Simulation summary

According to r2SCAN+rVV10, TeCl (C2/m, monoclinic) has an electron DOS mass m$_{de}$ of 0.78 m_e, an effective density of states for electrons at T = 300 K of 1.7e+19 per cm³, an energy distance from the lowest conduction band to the next of 0.53 eV, an effective mass of holes of 1.6 m_e, a density of states effective mass of holes of 2.9 m_e and a N$_{V}$ (300 K) of 1.3e+20 per cm³. At the r2SCAN level, Ca$_{6}$Ge$_{2}$O (Fm$\bar{3}$m, cubic) shows an electron DOS mass m$_{de}$ of 0.40 m_e, an effective density of states for electrons at T = 300 K of 6.4e+18 per cm³, an energy distance from the lowest conduction band to the next of 0.00 eV, an effective mass of holes of 1.6 m_e, a density of states effective mass of holes of 6.1 m_e and a N$_{V}$ (300 K) of 3.8e+20 per cm³. At the r2SCAN+U level, MnAl$_{2}$Sb$_{2}$(PO$_{4}$)$_{6}$ (R$\bar{3}$, rhombohedral) shows an electron DOS mass m$_{de}$ of 0.77 m_e, an effective density of states for electrons at T = 300 K of 1.7e+19 per cm³, an energy of the next same-spin conduction band above the lowest conduction band of 0.41 eV, a ΔE from CBM to opposite-spin CBM of 0.03 eV, an effective mass of holes of 6.6 m_e and a density of states effective mass of holes of 7.3 m_e. At the r2SCAN level, Ba2NbO3N (Immm) shows an electron DOS mass m$_{de}$ of 1.1 m_e, an effective density of states for electrons at T = 300 K of 2.8e+19 per cm³, an energy distance from the lowest conduction band to the next of 1.02 eV, an effective mass of holes of 0.39 m_e, a density of states effective mass of holes of 1.2 m_e and a N$_{V}$ (300 K) of 3.5e+19 per cm³. According to r2SCAN, Na$_{2}$LiVS$_{4}$ (Pmn2$_{1}$, orthorhombic) has an electron DOS mass m$_{de}$ of 2.6 m_e, an effective density of states for electrons at T = 300 K of 1.1e+20 per cm³, an energy distance from the lowest conduction band to the next of 0.13 eV, an effective mass of holes of 1.8 m_e, a density of states effective mass of holes of 1.9 m_e and a N$_{V}$ (300 K) of 6.5e+19 per cm³. According to r2SCAN+rVV10, Rb$_{3}$Ce$_{2}$TbS$_{6}$ (C2/m, monoclinic) has an electron DOS mass m$_{de}$ of 1.2 m_e, an effective density of states for electrons at T = 300 K of 3.4e+19 per cm³, an energy of the next same-spin conduction band above the lowest conduction band of 0.09 eV, a ΔE from CBM to opposite-spin CBM of 0.11 eV, a density of states effective mass of holes of 14 m_e and a N$_{V}$ (300 K) of 1.3e+21 per cm³. According to r2SCAN+rVV10, KBa$_{3}$NpS$_{6}$ (R$\bar{3}$c, rhombohedral) has an electron DOS mass m$_{de}$ of 7.2 m_e, an effective density of states for electrons at T = 300 K of 4.8e+20 per cm³, an energy of the next same-spin conduction band above the lowest conduction band of 0.00 eV, an effective mass of holes of 3.8 m_e, a density of states effective mass of holes of 3.1 m_e and a N$_{V}$ (300 K) of 1.4e+20 per cm³. According to r2SCAN+U, SrCr(PO$_{4}$)$_{2}$ (P$\bar{1}$, triclinic) has an electron DOS mass m$_{de}$ of 11 m_e, an effective density of states for electrons at T = 300 K of 8.9e+20 per cm³, an energy of the next same-spin conduction band above the lowest conduction band of 0.06 eV, a ΔE from CBM to opposite-spin CBM of 1.91 eV, an effective mass of holes of 4.4 m_e and a density of states effective mass of holes of 3.6 m_e. According to r2SCAN+rVV10, UBa₃Rb₂S₆ (C2/m) has an electron DOS mass m$_{de}$ of 6.7 m_e, an effective density of states for electrons at T = 300 K of 4.3e+20 per cm³, an energy of the next same-spin conduction band above the lowest conduction band of 0.04 eV, an effective mass of holes of 20 m_e, a density of states effective mass of holes of 11 m_e and a N$_{V}$ (300 K) of 8.6e+20 per cm³. According to r2SCAN+rVV10, Cs$_{2}$CN$_{2}$ (Immm, orthorhombic) has an electron DOS mass m$_{de}$ of 0.59 m_e, an effective density of states for electrons at T = 300 K of 1.1e+19 per cm³, an energy distance from the lowest conduction band to the next of 1.36 eV, an effective mass of holes of 1.9 m_e, a density of states effective mass of holes of 1.9 m_e and a N$_{V}$ (300 K) of 6.8e+19 per cm³. At the r2SCAN level, Pb$_{2}$GdSbO$_{6}$ (C2/m, monoclinic) shows an electron DOS mass m$_{de}$ of 0.33 m_e, an effective density of states for electrons at T = 300 K of 4.6e+18 per cm³, an energy of the next same-spin conduction band above the lowest conduction band of 1.14 eV, a ΔE from CBM to opposite-spin CBM of 0.03 eV, an effective mass of holes of 1.5 m_e and a density of states effective mass of holes of 2.5 m_e. According to r2SCAN+U, CaNi2(PO4)2 (R-3) has an electron DOS mass m$_{de}$ of 39 m_e, an effective density of states for electrons at T = 300 K of 6e+21 per cm³, an energy of the next same-spin conduction band above the lowest conduction band of 0.00 eV, an effective mass of holes of 8.2 m_e, a density of states effective mass of holes of 23 m_e and a N$_{V}$ (300 K) of 2.7e+21 per cm³. According to r2SCAN+rVV10, Ca$_{2}$PBr (R$\bar{3}$m, rhombohedral) has an electron DOS mass m$_{de}$ of 1.2 m_e, an effective density of states for electrons at T = 300 K of 3.1e+19 per cm³, an energy distance from the lowest conduction band to the next of 1.46 eV, an effective mass of holes of 2.0 m_e, a density of states effective mass of holes of 3.1 m_e and a N$_{V}$ (300 K) of 1.3e+20 per cm³. At the r2SCAN level, Sr$_{2}$Te$_{3}$O$_{8}$ (C2/c, monoclinic) shows an electron DOS mass m$_{de}$ of 3.6 m_e, an effective density of states for electrons at T = 300 K of 1.7e+20 per cm³, an energy distance from the lowest conduction band to the next of 0.02 eV, an effective mass of holes of 15 m_e, a density of states effective mass of holes of 20 m_e and a N$_{V}$ (300 K) of 2.2e+21 per cm³. At the r2SCAN+rVV10 level, Rb$_{2}$LiBaCl$_{5}$ (Cmc2$_{1}$, orthorhombic) shows an electron DOS mass m$_{de}$ of 0.53 m_e, an effective density of states for electrons at T = 300 K of 9.6e+18 per cm³, an energy distance from the lowest conduction band to the next of 0.18 eV, an effective mass of holes of 3.2 m_e, a density of states effective mass of holes of 3.2 m_e and a N$_{V}$ (300 K) of 1.4e+20 per cm³. According to r2SCAN+U+rVV10, RbCo$_{2}$SbBr$_{8}$ (R$\bar{3}$, rhombohedral) has an electron DOS mass m$_{de}$ of 12 m_e, an effective density of states for electrons at T = 300 K of 1.1e+21 per cm³, an energy of the next same-spin conduction band above the lowest conduction band of 0.17 eV, an effective mass of holes of 6.8 m_e, a density of states effective mass of holes of 11 m_e and a N$_{V}$ (300 K) of 9.6e+20 per cm³. According to r2SCAN+U, Zn$_{2}$FeSbO$_{6}$ (R3, rhombohedral) has an electron DOS mass m$_{de}$ of 4.6 m_e, an effective density of states for electrons at T = 300 K of 2.5e+20 per cm³, an energy of the next same-spin conduction band above the lowest conduction band of 0.09 eV, an effective mass of holes of 3.4 m_e, a density of states effective mass of holes of 3.9 m_e and a N$_{V}$ (300 K) of 1.9e+20 per cm³. According to r2SCAN+rVV10, C$_{14}$H$_{19}$BF$_{2}$O$_{3}$ (P$\bar{1}$, triclinic) has an electron DOS mass m$_{de}$ of 12 m_e, an effective density of states for electrons at T = 300 K of 1.1e+21 per cm³, an energy distance from the lowest conduction band to the next of 0.02 eV, an effective mass of holes of 11 m_e, a density of states effective mass of holes of 9.2 m_e and a N$_{V}$ (300 K) of 7e+20 per cm³. According to r2SCAN+U+rVV10, MnAlBr$_{6}$ (C2/m, monoclinic) has an electron DOS mass m$_{de}$ of 3.7 m_e, an effective density of states for electrons at T = 300 K of 1.8e+20 per cm³, an energy of the next same-spin conduction band above the lowest conduction band of 2.78 eV, an effective mass of holes of 8.1 m_e, a density of states effective mass of holes of 9.1 m_e and a N$_{V}$ (300 K) of 6.9e+20 per cm³. At the r2SCAN level, CaSeF$_{6}$ (R$\bar{3}$, rhombohedral) shows an electron DOS mass m$_{de}$ of 4.9 m_e, an effective density of states for electrons at T = 300 K of 2.7e+20 per cm³, an energy distance from the lowest conduction band to the next of 0.11 eV, an effective mass of holes of 3.7 m_e, a density of states effective mass of holes of 4.1 m_e and a N$_{V}$ (300 K) of 2.1e+20 per cm³. At the r2SCAN+rVV10 level, K2AcPuSe4 (P2/m) shows an electron DOS mass m$_{de}$ of 6.7 m_e, an effective density of states for electrons at T = 300 K of 4.3e+20 per cm³, an energy of the next same-spin conduction band above the lowest conduction band of 0.14 eV, a ΔE from CBM to opposite-spin CBM of 1.05 eV, an effective mass of holes of 2.3 m_e and a density of states effective mass of holes of 2.4 m_e. At the r2SCAN level, CsB$_{9}$H$_{14}$ (P$\bar{1}$, triclinic) shows an electron DOS mass m$_{de}$ of 5.2 m_e, an effective density of states for electrons at T = 300 K of 2.9e+20 per cm³, an energy distance from the lowest conduction band to the next of 0.00 eV, an effective mass of holes of 11 m_e, a density of states effective mass of holes of 11 m_e and a N$_{V}$ (300 K) of 8.8e+20 per cm³. According to r2SCAN+U, RbMnF$_{4}$ (P2$_{1}$/c, monoclinic) has an electron DOS mass m$_{de}$ of 9.6 m_e, an effective density of states for electrons at T = 300 K of 7.4e+20 per cm³, an energy of the next same-spin conduction band above the lowest conduction band of 0.00 eV, a ΔE from CBM to opposite-spin CBM of 1.78 eV, an effective mass of holes of 4.4 m_e and a density of states effective mass of holes of 4.1 m_e. According to r2SCAN+rVV10, C$_{15}$H$_{10}$O$_{2}$ (P$\bar{1}$, triclinic) has an electron DOS mass m$_{de}$ of 8.4 m_e, an effective density of states for electrons at T = 300 K of 6.2e+20 per cm³, an energy distance from the lowest conduction band to the next of 0.15 eV, an effective mass of holes of 2.0 m_e, a density of states effective mass of holes of 4.3 m_e and a N$_{V}$ (300 K) of 2.2e+20 per cm³. According to r2SCAN+rVV10, ThRb₂I₄Cl₂ (C2/m) has an electron DOS mass m$_{de}$ of 2.7 m_e, an effective density of states for electrons at T = 300 K of 1.1e+20 per cm³, an energy distance from the lowest conduction band to the next of 0.07 eV, an effective mass of holes of 2.2 m_e, a density of states effective mass of holes of 3.2 m_e and a N$_{V}$ (300 K) of 1.5e+20 per cm³. According to r2SCAN, NaCu(IO$_{3}$)$_{3}$ (P$\bar{1}$, triclinic) has an electron DOS mass m$_{de}$ of 11 m_e, an effective density of states for electrons at T = 300 K of 8.8e+20 per cm³, an energy of the next same-spin conduction band above the lowest conduction band of 1.64 eV, a ΔE from CBM to opposite-spin CBM of 0.31 eV, an effective mass of holes of 12 m_e and a density of states effective mass of holes of 7.4 m_e. At the r2SCAN level, cubic BaZrO$_{3}$ (Pm$\bar{3}$m, cubic) shows an electron DOS mass m$_{de}$ of 1.5 m_e, an effective density of states for electrons at T = 300 K of 4.8e+19 per cm³, an energy distance from the lowest conduction band to the next of 0.00 eV, an effective mass of holes of 2.0 m_e, a density of states effective mass of holes of 6.8 m_e and a N$_{V}$ (300 K) of 4.4e+20 per cm³. At the r2SCAN+rVV10 level, NaCeSeS (R3m) shows an electron DOS mass m$_{de}$ of 4.2 m_e, an effective density of states for electrons at T = 300 K of 2.2e+20 per cm³, an energy of the next same-spin conduction band above the lowest conduction band of 0.05 eV, a ΔE from CBM to opposite-spin CBM of 0.20 eV, an effective mass of holes of 32 m_e and a density of states effective mass of holes of 22 m_e. According to r2SCAN+U, MnPaSbO6 (P-31c) has an electron DOS mass m$_{de}$ of 20 m_e, an effective density of states for electrons at T = 300 K of 2.2e+21 per cm³, an energy of the next same-spin conduction band above the lowest conduction band of 0.00 eV, an effective mass of holes of 4.6 m_e, a density of states effective mass of holes of 11 m_e and a N$_{V}$ (300 K) of 8.9e+20 per cm³. At the r2SCAN level, Ge-III shows an electron DOS mass m$_{de}$ of 0.28 m_e, an effective density of states for electrons at T = 300 K of 3.7e+18 per cm³, an energy distance from the lowest conduction band to the next of 0.31 eV, an effective mass of holes of 0.30 m_e, a density of states effective mass of holes of 1.8 m_e and a N$_{V}$ (300 K) of 6.1e+19 per cm³. Experimentally, Ge (diamond, Fd-3m) has a hole mass of 0.3 m_e (300 K). At the r2SCAN+U level, MgCo$_{4}$O$_{8}$ (C2, monoclinic) shows an electron DOS mass m$_{de}$ of 2.2 m_e, an effective density of states for electrons at T = 300 K of 8e+19 per cm³, an energy of the next same-spin conduction band above the lowest conduction band of 0.02 eV, an effective mass of holes of 4.2 m_e, a density of states effective mass of holes of 5.0 m_e and a N$_{V}$ (300 K) of 2.8e+20 per cm³. At the r2SCAN+rVV10 level, C$_{7}$H$_{15}$NO$_{4}$ (P2$_{1}$, monoclinic) shows an electron DOS mass m$_{de}$ of 20 m_e, an effective density of states for electrons at T = 300 K of 2.2e+21 per cm³, an energy distance from the lowest conduction band to the next of 0.00 eV, an effective mass of holes of 49 m_e, a density of states effective mass of holes of 24 m_e and a N$_{V}$ (300 K) of 2.9e+21 per cm³.